DFT results

At the r²SCAN+rVV10 level, AlGaAs₂(001) [zincblende (100)] covered by MoN(10-10) (remark: this method failed a lab check: work of separation) shows a work of interfacial separation of 1.17 J/m². According to r²SCAN+rVV10, Pm-3m VRh3(100) on F-43m InP(100) (remark: this method failed a lab check: work of separation) has a work of interfacial separation of 3.36 J/m².